Simulation summary

According to r²SCAN, an In atom (bonded to 5 O; 1.98 Å from the defect) at an O vacancy holding one H (charge +1; as H on metal; the missing O was bonded to 3 In; nearest metals In at 1.9 Å, In at 2.0 Å, In at 2.1 Å, Zn at 3.5 Å and In at 3.5 Å) in amorphous In-Zn oxide (In:Zn = 5:1) (remark: not checked against measurements; a learned potential made the glass; without the cell's charged background, about 0.2 eV higher per unit of positive charge; with the core hole its sign may differ) has an initial-state ΔBE(In 1s) vs. the In mean in the defect-free film of 0.25 eV and an In 1s binding energy shift in the initial-state approximation, relative to the same atom without the defect of -0.04 eV.